Calculations on CuCsBr2 in P4/nmm, no. 129 with mTASK (remark: doubtful) yield an orientationally averaged effective hole mass (harmonic average) of 1.651 m₀.

With HSE, we obtain for GaBa2O3Br in P4/nmm, no. 129 (lattice fixed to that of Ba2InO3Br) (remark: doubtful) an orientationally averaged effective hole mass (harmonic average) of 1.556 m₀.

Calculations on ordered Cs0.75Na0.25Se in Immm, no. 71 (lattice fixed to that of Cs3NaTe4) with r²SCAN yield an orientationally averaged effective hole mass (harmonic average) of 1.923 m₀.

With DFT-LDA, we obtain for Ga2K2As3 in P21/c, no. 14 (uniaxial strain ∥ [100]: +2.25%) an orientationally averaged effective hole mass (harmonic average) of 0.326 m₀.

With TASK, we obtain for CaRb2Se2O8 in R-3m, no. 166 (-1.5% (0001) biaxial strain) (remark: doubtful) an orientationally averaged effective hole mass (harmonic average) of 4.791 m₀.

With r²SCAN, we obtain for PtTl2F6 in P-3m1 (remark: doubtful) an orientationally averaged effective hole mass (harmonic average) of 2.267 m₀.

Calculations on C18H12N4 in P-1, no. 2 with HSE06+D3 (remark: doubtful) yield an orientationally averaged effective hole mass (harmonic average) of 0.908 m₀.

With GFN1-xTB (tight binding), we obtain for ordered Si0.5Ge0.5C in P3m1, no. 156 (at a pressure of 8 GPa) an orientationally averaged effective hole mass (harmonic average) of 0.814 m₀.

With GFN1-xTB (tight binding), we obtain for gamma-Si3N4 in Fd-3m (+1.6% uniaxial strain along [110], other dimensions held) an orientationally averaged effective hole mass (harmonic average) of 0.923 m₀, an energy relative to the unstrained structure of 3.538 meV/atom and a stress along the uniaxial loading direction (positive for tension) of 7.728 GPa.

Calculations on C4H7N3Se2 in P21/c with DFT-LDA (remark: doubtful: the cells may differ in a second way, such as a distortion that only some of them made, so their differences needn't come from the stated change) yield an orientationally averaged effective hole mass (harmonic average) of 1.055 m₀.

Calculations on Rb4Te3Se in Pm (+3% biaxial strain in the (001) plane, other dimensions held) with r²SCAN yield an orientationally averaged effective hole mass (harmonic average) of 0.740 m₀, an energy relative to the unstrained structure of 6.184 meV/atom and an average in-plane normal stress (+ tensile, − compressive) of 0.779 GPa.

Calculations on BiNa3As6Se12 in P-3, no. 147 with r²SCAN yield an orientationally averaged effective hole mass (harmonic average) of 0.651 m₀.

Calculations on Mn2BeMgTe4 in Cm, no. 8 (uniaxial strain ∥ [010]: +4.5%) with r²SCAN yield an orientationally averaged effective hole mass (harmonic average) of 0.711 m₀ and a max. atomic spin moment ms of 4.368 μ_B.

With MS-PBEl, we obtain for ReRa2AgO6 in Fm-3m, no. 225 (remark: doubtful) an orientationally averaged effective hole mass (harmonic average) of 0.679 m₀.

With r²SCAN+rVV10, we obtain for NbCrBa2O6 in Fm-3m, no. 225 (+1.6% strain along [111], no Poisson relaxation) (remark: not the ground state; doubtful) an orientationally averaged effective hole mass (harmonic average) of 2.913 m₀.

Calculations on Zn3PbSSe3 in P3m1, no. 156 (lattice fixed to that of PbCd3SSe3) with GGA-PBEsol yield an orientationally averaged effective hole mass (harmonic average) of 0.731 m₀.

With r²SCAN-L, we obtain for InB2Al4N7 in R3m an orientationally averaged effective hole mass (harmonic average) of 0.779 m₀.

With WC, we obtain for Bi2CaO6 in P-31m, no. 162 (remark: doubtful) an orientationally averaged effective hole mass (harmonic average) of 3.405 m₀.

With r²SCAN+D3(BJ), we obtain for C31H19N3 in Cc, no. 9 (at a pressure of 1.5 GPa) an orientationally averaged effective hole mass (harmonic average) of 2.772 m₀.

Calculations on CsBe4As3 in P4/mmm with mBEEF yield an orientationally averaged effective hole mass (harmonic average) of 0.289 m₀.

With GGA-PBEsol, we obtain for ZnHg2Pb2Te5 in I-4m2, no. 119 (lattice fixed to that of Cd2Hg2ZnTe5) an orientationally averaged effective hole mass (harmonic average) of 1.091 m₀.

With BEEF-vdW, we obtain for Mg3Cd2S3Se2 in Imm2, no. 44 (-0.8% (010) biaxial strain) an orientationally averaged effective hole mass (harmonic average) of 0.527 m₀.

Calculations on Mg4Cd3SSe6 in Cm, no. 8 with GGA-PBEsol (remark: doubtful) yield an orientationally averaged effective hole mass (harmonic average) of 0.402 m₀.

Calculations on SrO6Br2 in C2/c (on the lattice of BaO6Br2) with HSE (remark: doubtful) yield an orientationally averaged effective hole mass (harmonic average) of 3.958 m₀.